Calculated properties

At the TASK level, a Si dangling bond (backed by three Si) with added S near the interface of SiO2 on Si0.75Ge0.25(001) strained to Si (at a depth of 0.8 Å in the Si$_{0.75}$Ge$_{0.25}$ from interface 2) (remark: one site in one model; shallow levels aren't counted; a lower structure may be missing; the passivant also bonds to other atoms; the defect moves or rebonds away from this site; a nearby site is lower) shows a stable charge across the gap of Si0.75Ge0.25 of 0.00 e.

At the r2SCAN meta-GGA level, CoAl (Pm-3m) (in shear on (112) along [-1-11], other stresses relaxed) shows a true shear stress (at 21% shear strain) of 13.6 GPa, a true shear stress (at 24.5% shear strain) of 14.0 GPa, a true shear stress (at 28% shear strain) of 14.1 GPa, a true shear stress (at 31.5% shear strain) of 14.0 GPa and a true shear stress (at 35% shear strain) of 13.5 GPa.

At the RPBE at r2SCAN's lattice level, a pair made of Ga on the Sb site and the H interstitial (Ga$_\text{Sb}$–H$_\text{i}$) in zincblende gallium antimonide (charge -1, Cs but nearly C3v symmetry, local vibrational mode: the highest of 5, an asymmetric Ga-H-Ga stretch) (remark: rough, as the stretch pulls hard on its neighbours) shows a harmonic wavenumber (64-site cell, one k-point) of 1794 cm-1.

According to HSE06 on r2SCAN geometries, a Zn atom (neighbours O at 1.92, 1.95, 2.15 and 2.37 Å; nearest metal In at 2.81 Å; 1.94 Å from the defect) at an O vacancy with one H 2.8 Å away (charge 0; as H on metal; the missing O was bonded to 2 In, 1 Ga and 1 Zn; the metals nearest to the vacant site are In at 1.2 Å, Zn at 1.9 Å, Ga at 2.5 Å, In at 3.2 Å and Zn at 3.4 Å) in a-InGaZnO (In:Ga:Zn = 1:3:6) (remark: not checked against measurements; a learned potential made the glass; it may ionize in a larger cell; the isotropic part lacks core polarization; this form is never the stable one in HSE06) has an isotropic ⁶⁷Zn hyperfine coupling of 132 MHz, a principal ⁶⁷Zn hyperfine value (smallest in size) of 125 MHz, a principal ⁶⁷Zn hyperfine value (middle in size) of 129 MHz and a principal ⁶⁷Zn hyperfine value (largest in size) of 143 MHz.

At the harmonic transition-state theory on RPBE//rev-vdW-DF2 level, the reaction CH3CCH2* → CH2CCH2* + H* on Al-terminated NiAl(100) shows a log10 of the forward rate constant in s⁻¹ (200 °C) of 2.8, a log10 of the forward rate constant in s⁻¹ (300 °C) of 4.6, a log10 of the forward rate constant in s⁻¹ (400 °C) of 5.8 and a log10 of the backward rate constant in s⁻¹ (300 °C, per site at unit coverages) of 1.2.

At the r2SCAN+rVV10 level, the ligand transfer F* + SiCl3(CH3) → Cl* + SiFCl2(CH3), which hands Cl to a top In atom (originally bonded to 6 F) on InF3(01-12) (1.17 nm² cell) (remark: not checked against measurements) shows an adsorption energy before reaction (negative if bound) of -0.57 eV, a reaction energy (from the separated reactants to the separated products) of -0.84 eV, a reaction energy (from the separated reactants to the adsorbed products, before desorption) of -1.16 eV and a desorption energy of the gaseous product of 0.33 eV.

According to DD-PBE0, the O-site Cl dopant in a-InGaZnO$_4$ (3 K/ps quench) (nearest neighbors of the original O atom: Zn (2.02 Å), In (2.07 Å), Zn (2.10 Å), In (2.12 Å)) (remark: a learned potential made the glass; not checked against measurements; one site in one model; includes a lasting rearrangement of the glass) has a Fermi level, counted upwards from the conduction band minimum, at which the ion takes two electrons and parts into a neutral O vacancy and a distant ion (charge +1) of -0.02 eV.

At the RPBE//rev-vdW-DF2 level, H$_2$(ads) → 2 H(ads) on Si-terminated tetragonal WSi$_2$(112), Cl precoverage 8.0 nm⁻² (surface cell area 1.24 nm²) (remark: not checked against measurements; the surface itself rearranges; the layer rearranges into a lower form than its reference; the layer has a lower arrangement that the search missed; may include a further rebuilding of the surface; the products may have a lower form, or attract) shows a reaction energy (each species adsorbed separately) of 0.44 eV.

At the PBEsol on HSE06 geometries level, a Co substitutional on B (Co$_\text{B}$) in boron nitride (BN) (F$\bar{4}$3m) (charge +1, spin 1/2, about Cs symmetry, nucleus: Co with 4 N at 1.74 to 1.75 Å, part of the defect and with the most spin) (remark: not checked against measurements) shows a quadrupole coupling eQVzz/h of ⁵⁹Co of -108 MHz.

According to r2SCAN meta-GGA, As on N's site next to Mn on Ga's site in wurtzite GaN (P63mc) (in its lowest form at each charge) (remark: not checked against measurements) has a relaxation volume (charge 0) of 16.7 Å³, a slope of the formation energy with tensile biaxial strain in the (001) plane (charge 0) of -430 meV/% and a slope of the formation energy with tensile strain under uniaxial stress along [100] (charge 0) of -145 meV/%.

According to harmonic transition-state theory on r2SCAN+rVV10//rev-vdW-DF2, the decomposition of Co(CH$_2$CHCH$_2$)(CO)$_3$* to Co(CH$_2$CHCH)(CO)$_3$* + H* over Co/Si-terminated CoSi(100) in the presence of coadsorbed CH$_2$CHCH$_2$ (2.6 nm⁻²) (surface cell area 1.56 nm²) (remark: the same calculation in rev-vdW-DF2 missed its lab check on clean surfaces' barriers; the slab's lower magnetic state isn't used; may be too fast, as any rise to the separated fragments isn't counted) has a log10 of the forward rate constant in s⁻¹ (200 °C) of 7.5, a log10 of the forward rate constant in s⁻¹ (300 °C) of 8.7 and a log10 of the forward rate constant in s⁻¹ (400 °C) of 9.6.

At the LAK on r2SCAN geometries level, an O atom (bonded to 4 In at 2.11 to 2.42 Å) in amorphous In-Ga-Zn oxide (In:Ga:Zn = 10:1:1) (defect-free, quenched sample 6) (remark: such values missed their lab check; a learned potential made the glass) shows a quadrupole coupling C_Q of ¹⁷O of -2.14 MHz.

According to r2SCAN+rVV10, the etch step (*Ge)2(*GeH)GeI + HI(g) → (*Ge)2GeI2 + *GeH2 (HI breaking the Ge-Ge dimer bond) on (100) germanium with a 2×1 dimer reconstruction and every dimer atom singly H-terminated (1.28 nm² surface cell) has a change in the cell's outward dipole (after the step, with any gaseous product gone, from the surface before the step) of 0.00 e Å.

According to r2SCAN meta-GGA, a Ga atom (bonded to 4 O; 2.40 Å from the defect) at an O vacancy holding two H (charge +2; as one H on metal and a hydroxyl; the missing O was bonded to 2 Ga and 1 Zn; nearest metals Ga at 1.7 Å, Ga at 1.9 Å, Zn at 2.3 Å, Zn at 2.7 Å and Ga at 3.4 Å) in Ga-Zn-O in the amorphous phase (Ga:Zn at. ratio 1:1) (remark: not checked against measurements; a learned potential made the glass; without the cell's charged background, about 0.2 eV higher per unit of positive charge; with the core hole its sign may differ) has an initial-state Ga 1s binding-energy shift (relative to its element's mean in the defect-free film) of 0.75 eV and an initial-state Ga 1s binding-energy shift (relative to the same atom without the defect) of 0.53 eV.

At the r2SCAN meta-GGA level, Ag on Zn's site in wurtzite ZnO (P63mc) (in its lowest form at each charge) (remark: not checked against measurements) shows a relaxation volume (charge -1, Fermi level at the valence band top) of 6.5 Å³, a relaxation volume (charge -1, Fermi level at the conduction band bottom) of 4.9 Å³, a slope of the formation energy with tensile biaxial strain in the (001) plane (charge -1, Fermi level at the valence band top) of -48 meV/% and a slope of the formation energy with tensile strain under uniaxial stress along [100] (charge -1, Fermi level at the valence band top) of -13 meV/%.

At the DD-r2SCAN + one-dimensional multiphonon theory with HSE06 coupling level, a vacancy on the Se sublattice (V$_\text{Se}$) in zincblende zinc selenide (F$\bar{4}$3m) (overall spin moment 0 μB when the defect charge is +2, 1 μB when it is +1) (remark: one charge is never the lowest (negative U); one vibration describes it poorly; from an extrapolated curve; near or past the s-wave limit, so it only shows fast capture; such values missed their lab check badly, and real capture can be far faster) shows a direct multiphonon capture cross-section at 300 K (electron capture at charge +2) of 7e-12 cm².

According to r2SCAN meta-GGA, heavily lead-doped 4H-SiC (P6_3mc) with 1.56% carbon-site substitution (7.6×10²⁰ cm⁻³) (periodic neutral impurity centers of 3m symmetry, hexagonal site with a first shell of 4 Si, pristine r2SCAN lattice vectors, non-SOC calculation) (remark: not checked against measurements; another form is close in energy, and other methods may prefer it) has a dopant scattering potential for electrons (rms matrix element times cell volume, between states 1.18 Å⁻¹ apart and 0.00 eV from the band edge) of 110 eV Å³.

At the rev-vdW-DF2 level, the band of the umbrella of CH3 bonded to C (3 modes per cell) at the reacting site after the step AsH2C(CH3)3(g) → AsHC(CH3)3* + H* (at two bonded surface atoms (bare Al and bare As)) on clean (110)-oriented AlAs (cell area 1.4 nm²) (remark: not checked against measurements; the product may have lower forms) shows an infrared intensity (per cell, field normal to the surface) of 4.4 km/mol.

At the r2SCAN + harmonic transition-state theory level, O migration by the interstitial mechanism in TaSi2 (P6222) (in the fastest direction, within the (001) plane, under 1 bar each of H2O and H2, as if the solution stayed dilute and no compound formed) (remark: not checked against measurements; reaching this path from the most stable site may cost more) shows a log10 of the permeability in atoms/(m s) (100 °C) of -16.5, a log10 of the permeability in atoms/(m s) (400 °C) of -0.2 and a log10 of the permeability in atoms/(m s) (800 °C) of 7.4.

At the optB88-vdW//rev-vdW-DF2 level, CH$_3$ adsorbed on the CH$_3$CH(CH$_3$)O-precovered, Si-terminated C54-TiSi$_2$(111) surface (4.4 CH$_3$CH(CH$_3$)O/nm²) (surface cell area 1.36 nm²) (remark: the same calculation in rev-vdW-DF2 missed its lab check on clean surfaces; the surface itself rearranges; the layer rearranges into a higher form than its reference, and a lower one may exist; an adsorbed state may be short-lived; the layer has a lower arrangement that the search missed; the search may have missed a lower arrangement of the layer) shows an adsorption energy (negative if bound) of -1.81 eV and a change in adsorption energy from the clean surface (positive if weaker) of 0.30 eV.

According to PBE0-D3(BJ)/SMD//B3LYP-D4, Si–Si bond cleavage in the silicon cluster model SiH$_3$-SiH$_3$ by OH⁻ in aqueous solution (no further explicit solvent waters, etchant at 1 M, associative pathway) (remark: this method missed its lab check; the vibrations don't confirm a saddle; with so few waters the barrier may be far off) has a Gibbs energy barrier at 25 °C (largest rise from the reactants or any minimum reached first) of 30.7 kJ/mol and a log10 of the Eyring rate per bond in s⁻¹ (25 °C, 1 mol/L of etchant) of 7.4.

At the transition-state theory on RPBE with PBEsol's prefactor level, an isolated Co adatom at the A step of stepped Pd(111) (square microfacet) (remark: the same calculation in r2SCAN+rVV10 missed its lab check on barriers; the adatom is metastable, as it's lower once it enters or rearranges the surface; the slab's magnetism may be an artefact) shows a rate per path of descending the step by a hop (25 °C) of 4500 s⁻¹, a rate per path of descending the step by a hop (100 °C) of 270000 s⁻¹, a rate per path of descending the step by a hop (250 °C) of 2.8e+07 s⁻¹ and a rate per path of descending the step by a hop (400 °C) of 3.8e+08 s⁻¹.

According to r2SCAN+rVV10, wurtzite ZnS alloyed with Mg at 50% of the cation sites (0 GPa, Zn$_{24}$Mg$_{24}$S$_{48}$ quasirandom supercell, single configuration, one polar domain) (remark: not checked against measurements) has a piezoelectric constant d33 of 6.5 pm/V, a piezoelectric constant d31 of -3.3 pm/V, a piezoelectric constant d15 of -7.9 pm/V and a piezoelectric constant d33,f of a clamped film (along c) of 3.83 pm/V.

At the rev-vdW-DF2//r2SCAN+rVV10 level, the reaction Hf* + 4 F* + 2 HCOOH(g) → Hf vacancy + HfF2(HCOO)2(g) + 2 HF(g) at a top Hf atom (originally bonded to 6 F) on HfOF$_2$ (amorphous) (1.39 nm² surface cell) (remark: r2SCAN+rVV10 missed its lab check on which materials etch; one site of one small amorphous model) shows an overall reaction energy per atom removed of 2.70 eV.